[DFT-HSE06] monoclinic HfO2 [P21/c], N on O's site next to Sn on Hf's site, charge 0, spin 1/2, on the O site with 3 Hf at a mean 2.08 Å, about C1 symmetry, nucleus: Sn with 5 O at 2.03 to 2.15 Å and 1 N at 2.06 Å, part of the defect, 2.06 Å from the atom with the most spin (remark: this charge is never the stable one): net spin on the atom (in its Voronoi cell) = -0.003 electrons, net s spin on the atom (in its PAW sphere) = -0.010 electrons, net p spin on the atom (in its PAW sphere) = -0.008 electrons, net d spin on the atom (in its PAW sphere) = 0.005 electrons, net f spin on the atom (in its PAW sphere) = 0.005 electrons